Computed values

When Bi substituting for Sn in a sheet of TiNiSnS3 (1 in 6) is calculated with HSE (remark: doubtful), the work function is 4.45 eV.
When Cr2Pd3Pt5 (Pm) is calculated with r²SCAN (remark: not the ground state), the density is 15.56 g/cm³, the mean distance to the nearest neighbour is 2.742 Å, the lattice constant a is 6.170 Å, the lattice constant b is 3.921 Å, the lattice constant c is 6.170 Å and the β of the conventional cell is 90.18 °.